Cu₂La₂SrBaS₆ in Amm2 | GW (G₀W₀@r2SCAN) | calculated band gap: 2.12 eV
ordered CdS₀.₆Se₀.₄ in Immm, (100) surface plane, thickness t = 5.8 Å | HSE | calculated band gap: 0.00 eV
Pd₃Pt₃Mo in P6₃/m, (0001) surface plane, thickness t = 6.7 Å | HSE | calculated band gap: 0.00 eV
Ta3Au2 in I4/mmm | HSE | calculated band gap: 0.00 eV
NiYGeSi in Cmcm, (001) surface plane, thickness t = 4.0 Å | r²SCAN | calculated band gap: 0.00 eV
Al₃Cu₂NiY₃ in P6̄2m, (101̄0) surface plane, thickness t = 18.0 Å | HSE | calculated band gap: 0.00 eV
TiPdGe in P63mc, (11-20) surface, 4.2 Å film | LDA | calculated band gap: 0.00 eV
PtIrMg₄Si₂ in P6̄m2, (112̄0) surface plane, thickness t = 10.5 Å | HSE | calculated band gap: 0.00 eV